Simulation summary

- BaCu2Te2 in Pnma: DFT-r2SCAN crystal density 6.67 g/cm3, energy relative to the most stable decomposition products 20 meV/atom, cohesive energy 3.74 eV per atom
- Rb2AuRhBr6 in Fm-3m: r2SCAN+rVV10 crystal density 5.47 g/cm3, energy relative to the most stable decomposition products 90 meV/atom, cohesive energy 3.01 eV per atom
- LaZnSn in P6_3mc: DFT-r2SCAN crystal density 6.77 g/cm3, energy relative to the most stable decomposition products 45 meV/atom, cohesive energy 3.61 eV per atom, DOS(E_F) 0.66 per eV per atom
- iron dioxide in P-31m: DFT-r2SCAN crystal density 5.30 g/cm3, cohesive energy 4.82 eV per atom, DOS(E_F) 0.41 per eV per atom
- LaCo5H4 in Cmmm: DFT-r2SCAN crystal density 7.33 g/cm3, energy relative to the most stable decomposition products 217 meV/atom, cohesive energy 3.80 eV per atom, DOS(E_F) 0.32 per eV per atom
- ScNiSi in P-6m2: DFT-r2SCAN crystal density 4.88 g/cm3, energy relative to the most stable decomposition products 91 meV/atom, cohesive energy 5.27 eV per atom, DOS(E_F) 0.46 per eV per atom
- BaLa2S4 in I-42d: DFT-r2SCAN crystal density 5.01 g/cm3, energy relative to the most stable decomposition products 21 meV/atom, cohesive energy 5.59 eV per atom [experiment: BaLa2S4 (Th3P4 type, I-43d): density 5.09 g/cm³ (X-ray density)]
- Hf5Co4Te2 in I4/mmm: r2SCAN+rVV10 crystal density 11.13 g/cm3, energy relative to the most stable decomposition products 212 meV/atom, cohesive energy 5.67 eV per atom, DOS(E_F) 0.57 per eV per atom
- Fe5Pt3N in I-4m2: DFT-r2SCAN crystal density 12.88 g/cm3, energy relative to the most stable decomposition products 36 meV/atom, cohesive energy 5.25 eV per atom, DOS(E_F) 0.55 per eV per atom
- Se6Br2 in C2: r2SCAN+rVV10 crystal density 4.33 g/cm3, cohesive energy 2.40 eV per atom
- epsilon-iron oxyhydroxide in Pmn2_1: r2SCAN+U+rVV10 crystal density 4.47 g/cm3, energy relative to the most stable decomposition products -14 meV/atom [experiment: FeO(OH) (goethite, Pnma): density 4.4 g/cm³ (specific gravity)]
- antifluorite rubidium sulfide: r2SCAN+rVV10 crystal density 2.95 g/cm3, energy relative to the most stable decomposition products -423 meV/atom, cohesive energy 2.81 eV per atom [experiment: density 2.912 g/cm³ (C1), cohesive energy 2.78 eV per atom (298 K)]
- Y4Pt3Zn in Imm2: DFT-r2SCAN crystal density 9.24 g/cm3, energy relative to the most stable decomposition products 23 meV/atom, cohesive energy 5.46 eV per atom, DOS(E_F) 0.65 per eV per atom
- AgZnF4 in P21/c: r2SCAN+rVV10 crystal density 5.45 g/cm3, energy relative to the most stable decomposition products 30 meV/atom, cohesive energy 3.35 eV per atom
- CsCr5S8 in C2/m: DFT-PBE crystal density 4.01 g/cm3, energy relative to the most stable decomposition products -21 meV/atom, cohesive energy 4.10 eV per atom
- NbCuAl in Cmcm: DFT-PBE crystal density 6.88 g/cm3, energy relative to the most stable decomposition products -55 meV/atom, cohesive energy 4.96 eV per atom, DOS(E_F) 0.47 per eV per atom
- titanium diphosphide in P-62m: DFT-r2SCAN crystal density 4.03 g/cm3, energy relative to the most stable decomposition products 394 meV/atom, cohesive energy 4.31 eV per atom, DOS(E_F) 0.55 per eV per atom [experiment: TiP2 (phase not stated): density 4.272 g/cm³ (X-ray)]
- BaCaBi in P6_3/mmc: DFT-r2SCAN crystal density 5.92 g/cm3, energy relative to the most stable decomposition products 218 meV/atom, cohesive energy 2.96 eV per atom, DOS(E_F) 0.69 per eV per atom
- Lu2AgRuO6 in Pnnm: DFT-r2SCAN crystal density 8.32 g/cm3, energy relative to the most stable decomposition products 19 meV/atom, cohesive energy 5.82 eV per atom
- LiAsSe2 in Cc: DFT-PBE crystal density 4.39 g/cm3, energy relative to the most stable decomposition products -8 meV/atom, cohesive energy 3.02 eV per atom
- La2PHBr2 in P3m1, spin-restricted: r2SCAN+rVV10 crystal density 4.91 g/cm3, cohesive energy 4.70 eV per atom
- KMnOCl2 in P4/mmm: r2SCAN+U+rVV10 crystal density 3.20 g/cm3, energy relative to the most stable decomposition products 199 meV/atom
- CuB9N9I in P-6: r2SCAN+rVV10 crystal density 3.08 g/cm3, energy relative to the most stable decomposition products 20 meV/atom, cohesive energy 6.54 eV per atom
- NaPtTe2 in R-3m: DFT-r2SCAN crystal density 7.46 g/cm3, DOS(E_F) 0.606 per eV per atom
- Fe2O2(CO3) in Imm2: DFT-PBE crystal density 3.75 g/cm3, energy relative to the most stable decomposition products 77 meV/atom, cohesive energy 5.39 eV per atom
- P8S19 in R3: r2SCAN+D4 crystal density 1.99 g/cm3, energy relative to the most stable decomposition products 9 meV/atom
- zirconium tetraiodide in P2/m: DFT-PBE crystal density 4.20 g/cm3, energy relative to the most stable decomposition products 60 meV/atom, cohesive energy 3.17 eV per atom [experiment: ZrI4 (phase not stated): cohesive energy 3.13 eV per atom (heats of formation); ZrI4 (α, orthorhombic): density 4.85 g/cm³]
- CaMn2OsO6 in P1: DFT-r2SCAN crystal density 6.28 g/cm3, cohesive energy 5.36 eV per atom
- LaNi2BiAs in P4/nmm: DFT-r2SCAN crystal density 9.17 g/cm3, energy relative to the most stable decomposition products 62 meV/atom, cohesive energy 4.35 eV per atom, DOS(E_F) 0.39 per eV per atom
- SbBO3 in P21/c: DFT-r2SCAN crystal density 4.33 g/cm3, energy relative to the most stable decomposition products 45 meV/atom, cohesive energy 5.40 eV per atom
- molybdenum(II) chloride in C2/m: r2SCAN+U+rVV10 crystal density 3.50 g/cm3 [experiment: MoCl2 (Cmce): density 3.71 g/cm³ (given as specific gravity)]
- AgP4Br in P2_1: DFT-r2SCAN crystal density 3.74 g/cm3, cohesive energy 3.10 eV per atom